{"compound": "CuV2O6 (copper vanadium oxide)", "space_group": "P-1", "system": "(110) surface plane, 6.4 Å thick film", "method": "HSE06", "net magnetic moment μ [μB/atom]": 0.11}
{"compound": "InAlTe3", "space_group": "Cc", "system": "(010) surface, 12.9 Å film", "method": "PBEsol+D3(BJ)", "ionization potential [eV]": 4.85}
{"compound": "Ag-Zn-In compound Ag2ZnIn", "space_group": "I4/mmm", "system": "gold at the silver position, sublattice concentration 1/16", "method": "BEEF-vdW", "DOS near EF (about ±0.4 eV) [states/eV per atom]": 0.303}
{"compound": "SrRh6GeAs3", "space_group": "P-6m2", "system": "phosphorus at the arsenic position, sublattice concentration 1/9", "method": "PBEsol", "substitution energy [eV]": -0.48}
{"compound": "Fe-Co-Pd compound FeCo20Pd9", "space_group": "P31m", "method": "r²SCAN+rVV10", "DOS near EF (about ±0.4 eV) [states/eV per atom]": 0.840, "spin polarisation of the electronic states near the Fermi level [%]": -68.19, "maximum local spin moment [μ_B]": 3.208}
{"compound": "Ta2SiGe3", "space_group": "Amm2", "method": "r²SCAN", "average distance d_avg from Si to the 10 nearest atoms [Å]": 2.758}
{"compound": "GeSi13C2", "space_group": "Cm", "system": "neutral interstitial oxygen atom, 32-site supercell, all Δμ = 0 relative to the elemental phases", "method": "r²SCAN", "E_f [eV]": -3.22}
{"compound": "Ta-Ti-V-Cu compound TaTiV3Cu", "space_group": "R3m", "method": "HSE06", "DOS near EF (about ±0.4 eV) [states/eV per atom]": 0.836, "ΔE_mix vs. R-3m Ti2V3Cu and R-3m Ta2V3Cu [meV per atom]": 5.223}
{"compound": "Sc4As3Se", "space_group": "Cmmm", "system": "iodine at the selenium position, sublattice concentration 1/4", "method": "MS1", "remark": "doubtful: it includes the strain energy of another functional's geometry", "substitution energy [eV]": 2.36}
{"compound": "full-Heusler FeCo2Ge", "system": "titanium at the cobalt position, sublattice concentration 1/16", "method": "r²SCAN+rVV10", "remark": "doubtful: it includes the strain energy of another functional's geometry", "substitution energy [eV]": 0.30}
{"compound": "Ca2PdH4", "space_group": "I4/mmm", "system": "(100) surface, 7.0 Å film", "method": "PBEsol", "surface formation energy [J/m2]": 0.99}
{"compound": "FrVTe2 (francium vanadium telluride)", "space_group": "C2/c", "method": "HSE06", "calculated band gap [eV]": 0.59}
{"compound": "Mg-Rh-Ag compound Mg3RhAg", "space_group": "Cmcm", "system": "neutral vacancy on the magnesium sublattice (next to 2 Ag, 9 Mg and 3 Rh), supercell of 30 atoms", "method": "SCAN+rVV10", "DOS near EF (about ±0.4 eV) [states/eV per atom]": 0.393}
{"compound": "Rh-In-Sn compound Rh2In2Sn", "space_group": "P4/mbm", "system": "(100) surface plane, 10.6 Å thick film", "method": "r²SCAN+SOC", "E_vac − EF [eV]": 4.47}
{"compound": "CsVP2S7", "space_group": "C2", "system": "neutral vacancy on the sulfur sublattice (site 2 of 4), supercell of 33 atoms", "method": "HSE06", "maximum host-atom displacement [Å]": 0.391}
{"compound": "CaSb2F12", "space_group": "P-1", "method": "PET-MAD-S 1.6+D3(BJ) (machine-learned potential)", "K0 [GPa]": 19}
{"compound": "Sr-Au-Cu-Ga compound SrAu4CuGa2", "space_group": "R-3m", "system": "silver at the copper position, sublattice concentration 1/4", "method": "PET-OMAD-S (machine-learned potential)", "substitution energy [eV]": 0.34}
{"compound": "Au3Ag12In", "space_group": "P4/mmm", "system": "neutral Au vacancy (site 1 of 2), 32-atom cell, from the pure elements", "method": "SevenNet-0 (machine-learned potential)", "E_f [eV]": 0.85}
{"compound": "BaSbH", "space_group": "P1", "method": "PBEsol", "volume [A^3/atom]": 27.5}
{"compound": "Ni5SiS2", "space_group": "I4/mmm", "method": "r²SCAN+D3(BJ)", "volume [A^3/atom]": 12.8}
{"compound": "SnGe3 (tin germanide)", "space_group": "R-3m", "system": "silicon at the tin position, sublattice concentration 1/8", "method": "optB88-vdW", "DOS near EF (about ±0.4 eV) [states/eV per atom]": 0.078}
{"compound": "Hf2Se3Te", "space_group": "Cm", "method": "rVV10", "DOS near EF (about ±0.4 eV) [states/eV per atom]": 0.166}
{"compound": "FrRbMnF6 (francium rubidium manganese fluoride)", "space_group": "F-43m", "method": "HISS", "maximum local spin moment [μ_B]": 2.684}
{"compound": "Cs-Rb-Ni-Bi compound CsRb3Ni2Bi4", "space_group": "Amm2", "method": "HSE06", "remark": "doubtful: it includes the strain energy of another functional's geometry", "ΔE_mix vs. Cmcm Cs2NiBi2 and Cmcm Rb2NiBi2 [meV per atom]": -8.156}